HSE06-D3(BJ)//r²SCAN+rVV10 gives the etch step (*N)3SiF + CF4(g) → (*N)2SiF2 + *N(CF3) (CF4 breaking the Si-N back bond) on amorphous Si3N4 with 4.3 F and 4.3 NH per nm² (at the Si that starts bonded to F at 1.58, N at 1.73, N at 1.77 and N at 1.80 Å, whose 1.73 Å bond breaks, 1.16 nm² cell) (remark: one patch of a glass that a learned potential made; one site of one small amorphous model; the surface is metastable, as it has a lower form) a theoretical band gap of the thin slab before the reaction step, including surface states of 4.97 eV, a HOMO level of the slab before the etch step (E_vac = 0) of -6.93 eV and a LUMO level of the slab before the etch step (E_vac = 0) of -1.96 eV.
GGA-PBEsol gives polar orthorhombic (Pca21) ZrO2 with Sr on 3.12% of the cation sites and Ta on 6.25% of the cation sites (stress-free, one quasi-random Zr29Ta2SrO64 cell, uniform polarization reversal with oxygen crossing the cation planes, through Pbcm) (remark: the same calculation in r2SCAN+rVV10 missed its lab check; real films switch at far lower fields) an intrinsic coercive field from the maximum slope of the switching path, forward of 15.2 MV/cm and a backward intrinsic coercive field (maximum-slope estimate from the switching path) of 15.6 MV/cm.
PBEsol on rescaled r²SCAN geometries gives one additional C atom incorporated in an amorphous Ti47N33O20 matrix (in one cell, at the most stable site, with nearby atoms Ti 2.07, Ti 2.21, Ti 2.26, Ti 2.27, Ti 2.31, Ti 2.62 Å away, without zero-point energy) (remark: not checked against measurements; a site's energy may be too low, if the glass itself settled; a most stable site has a host atom moved to another place, and a lower one may have been missed; a learned potential made the glass) a dissolution energy at the most stable site, per atom, with diamond as reference of -0.87 eV.
r²SCAN+rVV10//rev-vdW-DF2 gives the reaction CH3CH2I* → CH2CH2I* + H* on Ir(111) precovered with 1.9 (MeCp) per nm² (1.61 nm² cell) (remark: not checked against measurements) a reaction energy E_rxn, non-interacting separate adsorbates of -0.16 eV.